r²SCAN on HSE06 geometries gives Ca on In's site in bixbyite In2O3 in Ia-3 (charge +1, spin 1, on the In site with 6 O at a mean 2.18 Å, about Ci symmetry, nucleus: In with 6 O at 2.14 to 2.20 Å, 2.15 Å from the atom with the most spin, mean of 2 alike) (remark: a lower, rearranged state exists; the isotropic part lacks core polarization) an A<sub>iso</sub>(¹¹⁵In) of -75.8 MHz and an axial hyperfine parameter b for indium-115 (with A∥ = a + 2b) of -1.78 MHz.